We ran HISS on C incorporated on the O sublattice in Hf1 O4 Zr1 [Pc, #7] (before capture: O site, 2 Hf + 2 Zr at d̄ = 2.19 Å, after capturing an electron: O site, 2 Hf + 2 Zr at d̄ = 2.19 Å, M = 0 μB (q = +4), 1 μB (q = +3), metastable at q = +3) (remark: it has rearranged away from the named sites; this method missed its lab check) and found that its transition level above valence band (+4/+3) is 4.93 eV and its transition level below conduction band (+4/+3) is 1.56 eV.

We ran RPBE//rev-vdW-DF2 on the decomposition of CoCl₂* to CoCl* + Cl* over Co/Si-terminated CoSi(100) in the presence of preadsorbed atomic iodine (5.1 atoms/nm²) (slab area 1.17 × 10⁻¹⁴ cm² per cell) (remark: the layer rearranges into a higher form than its reference, and a lower one may exist; the search may have missed a lower arrangement of the layer) and found that its activation barrier from the adsorbed reactant is 0.69 eV, its reverse activation barrier from the separately adsorbed products is 0.54 eV, its energy of the transition state relative to the gas-phase reactant is 0.46 eV and its energy of the transition state less that on the clean surface, both relative to the gas is 2.57 eV.